crystal	case	theory	remark	lower limit of log10 of the uptake rate on Ru(0001) over that on SiO2 (150 °C)	lower limit of log10 of the uptake rate on Ru(0001) over that on SiO2 (250 °C)	lower limit of log10 of the uptake rate on Ru(0001) over that on SiO2 (350 °C)	upper limit of log10 of the uptake rate on Ru(0001) over that on SiO2 (150 °C)	upper limit of log10 of the uptake rate on Ru(0001) over that on SiO2 (250 °C)	upper limit of log10 of the uptake rate on Ru(0001) over that on SiO2 (350 °C)
bare Ru(0001) versus amorphous SiO2 with 4.1 OH per nm²	initial uptake of (1-ethyl-1,4-cyclohexadiene)(ethylbenzene)ruthenium after the inhibitor butanal (100 Pa; a full layer wherever it stays), precursor at 10 Pa	transition-state theory on rev-vdW-DF2//r²SCAN+rVV10 (no better than guessing on published processes)	this method missed its lab check on sticking probabilities; first steps on ideal surfaces, not a film's selectivity; one patch of a glass that a learned potential made; the limits are for a further step that takes 1 s or no time; the reference surface relaxed to a lower form; the slab has a lower form; this approach missed its lab check on selectivity; uptake on Ru(0001) is rough; uptake on SiO2 is rough	-22.4	-17.9	-14.7	-16.3	-10.1	-7.5